WSi2(110) covered by Bi(0001) / r2SCAN+rVV10 / ideal work of separation 1.12 J/m^2 / W_ad (capped at 2γ_metal) 0.62 J/m^2 / equilibrium contact angle 0 deg / interfacial distance 2.47 angstrom